EAM (force field) gives bcc Fe (Im-3m) a compression modulus of 177 GPa. As measured, it has a bulk modulus of 169.8 GPa (bcc).
GW (G0W0 from LDA) predicts that WO3 (Pm-3m) (+1% uniaxial strain along [001]) has a calculated bandgap energy of 1.2 eV. Experiment gives unstrained WO3 (P21/c) a band gap of 2.8 eV (approximate).
revTPSS predicts that Cd6S5Te (P3m1) (-2.25% biaxial strain in the (0001) plane) has a calculated bandgap energy of 0.0 eV.
DFT-PBE predicts that CuCrO2 (R-3m) (on the lattice of PdCrO2) has a magnetization M of 0.8 Bohr magnetons per atom.
DFT-HSE06 gives zincblende MgO a calculated minimum direct band gap of 5.431 eV. In the lab, MgO (magnesia, Fm-3m) shows a band gap of 7.8 eV.
DFT-PBE predicts that rhombohedral CoGe (R3̄m) ((112̄0) plane strained biaxially by +1%, remaining dimensions unchanged) has an electronic DOS in a window of about ±0.2 eV centered on the Fermi energy of 0.830 states/eV per atom, a Fermi-surface average of vF of 3.471 10⁵ m/s, a spin polarization P close to the Fermi level of -24.26 % and a highest spin moment of any atom of 0.334 μB.
DFT-HSE06 predicts that orthorhombic ordered Mg₀.₁₂₅Zn₀.₈₇₅O (Amm2) has a calculated bandgap energy of 2.7 eV.
DFT-PBEsol predicts that monoclinic ordered Sn₀.₅GeSi₁.₅N₄ (C2/m) (+3.6% [100] uniaxial strain) has a lowest zone-center optical phonon frequency (negative if imaginary) of 101.4 cm⁻¹.